DFT results

RPBE gives the (0001) surface plane of rhombohedral NiPd (R-3m) (remark: on (0001), next to Pd) an activation barrier E_a for dissociating gaseous O2 on the surface, calculated with the RPBE functional of 1.05 eV, an E_TS for O2 dissociation in RPBE of 1.05 eV and a RPBE dissociative adsorption energy of O2 (adjacent fragments) of -0.29 eV.
RPBE predicts that the (10-10) surface plane of hexagonal K2MgAu9 (P-6m2) (remark: on the KAu side of (10−10), with the saddle 1.24 eV below the gas) has an activation barrier E_a for dissociating gaseous O2 on the surface, calculated with the RPBE functional of 0.00 eV.
RPBE gives the (0001) surface plane of rhombohedral Pd2Pt3Hg2Bi4 (R-3m) (remark: on (0001), next to Bi and Pd) an activation barrier E_a for dissociating gaseous O2 on the surface, calculated with the RPBE functional of 0.40 eV and an E_TS for O2 dissociation in RPBE of 0.40 eV.
RPBE predicts that the (001) surface plane of monoclinic Ag2Te2S (C2/m) (remark: on (001), nearest to Te) has an activation barrier E_a for dissociating gaseous O2 on the surface, calculated with the RPBE functional of 1.05 eV, a RPBE dissociative adsorption energy of O2 (adjacent fragments) of -1.72 eV and an E_TS for O2 dissociation in RPBE of 1.04 eV.
RPBE gives the (010) surface plane of orthorhombic Cu3SeBr2 (Imm2) (remark: on (010), next to Cu) an activation barrier E_a for dissociating gaseous O2 on the surface, calculated with the RPBE functional of 1.42 eV.